Simulation summary

EAM (force field) predicts that ordered W0.5Mo0.5 (Imma) (C2/m starting geometry) has an energy relative to the Imma structure of 0.00 meV/atom.